DFT results

[PBEsol] AlCo₆Fe₅ (Immm, #71) (remark: without LO-TO splitting): maximum zone-center phonon frequency (no LO-TO splitting) = 367 1/cm
[PBEsol] Bi₂KRbO₄ (C2, #5) (remark: without LO-TO splitting): maximum zone-center phonon frequency (no LO-TO splitting) = 524 1/cm
[MACE-MPA-0 (machine-learned potential)] MoTaN (R3m, #160) (remark: without LO-TO splitting): maximum zone-center phonon frequency (no LO-TO splitting) = 457 1/cm
[SevenNet-0 (machine-learned potential)] Y₆GeTe₃Se₂ (C2/m, #12) (remark: without LO-TO splitting): maximum zone-center phonon frequency (no LO-TO splitting) = 209 1/cm